Simulation summary

InGaZnO4 (R3m) with Nb on 11.1% of the Zn sites (1.4×10²¹ cm⁻³) (crystal with Ga and Zn in separate layers, periodic array of neutral dopants, at the undoped r2SCAN lattice, no spin-orbit coupling) was studied in LAK on r2SCAN geometries (remark: the same calculation in HSE06 missed its lab check), where its rise of the absorption edge (undoped host with as many electrons in rigid bands) equals 1.323 eV, its optical effective mass (undoped host with as many electrons in rigid bands) equals 0.466 m_e and its unscreened plasma energy (undoped host with as many electrons in rigid bands) equals 2.01 eV.